{"formula": "cubic MnAu3Te4", "sg": "P-43m, #215", "xc": "r2SCAN+rVV10", "elastic tensor component C11 [GPa]": 51.9, "elastic tensor component C12 [GPa]": 30.4, "elastic tensor component C44 [GPa]": 17.2}
{"formula": "tetragonal Ru2TaSn", "sg": "I4/mmm, #139", "xc": "r²SCAN", "N(EF) with SOC [per eV per atom]": 0.37}
{"formula": "hexagonal YNi2Ir3", "sg": "P6/mmm, #191", "xc": "r²SCAN", "reflectivity at 450 nm [%]": 63, "reflectivity at 550 nm [%]": 65, "reflectivity at 633 nm [%]": 68, "reflectivity at 650 nm [%]": 67}
{"formula": "hexagonal DyPtSn", "sg": "P-62m, #189", "xc": "r²SCAN", "Im ε_inter at ħω = 3 eV": 18, "Im ε_inter at ħω = 5 eV": 8.4}
{"formula": "CsNaTlBr3", "sg": "P21/m", "xc": "r2SCAN+rVV10", "conduction-band effective mass [m_0]": 0.93}
{"formula": "tetragonal Ca5Ag4Al", "sg": "P4/mmm, #123", "xc": "r²SCAN", "unscreened free-carrier plasma energy ħω_p [eV]": 5.53, "lowest principal unscreened plasma frequency [eV]": 4.79, "ħω of the lowest plasmon [eV]": 10.29, "−Re(ε)/Im(ε) at a wavelength of 633 nm": 0.98, "solar absorptance αs (opaque) [%]": 30, "luminous transmittance T_lum for a 10 nm thin film [%]": 49}
{"formula": "Ti2Co2PdAl5", "sg": "P4/mbm", "xc": "r²SCAN", "ρλ along the worst axis [×10⁻¹⁶ Ω m²]": 23.6}
{"formula": "C6H14Cl6N2Pt", "sg": "R-3m", "xc": "r2SCAN+rVV10", "cohesive energy including spin-orbit coupling [eV per atom]": 3.89}
{"formula": "Hf4MoC3N2", "sg": "R-3m", "xc": "r²SCAN", "minimum Hf–C interatomic distance [Å]": 2.23, "minimum Mo–C interatomic distance [Å]": 2.24, "minimum Hf–N interatomic distance [Å]": 2.31}
{"formula": "cubic NaNpF6", "sg": "Fm-3m, #225", "xc": "r²SCAN", "V/N [Å³/atom]": 20.5}
{"formula": "cubic KLi4Ag3Cl12", "sg": "Im-3, #204", "xc": "r²SCAN", "Curie point [K]": 6.9, "magnetic transition temperature from mean-field theory (MFT) [K]": 8.0, "paramagnetic Curie–Weiss temperature [K]": 8.0, "total magnon bandwidth W_mag [meV]": 7.9}
{"formula": "tetragonal V2NiSi", "sg": "P4/mmm, #123", "xc": "r²SCAN", "V/N [Å³/atom]": 12.2}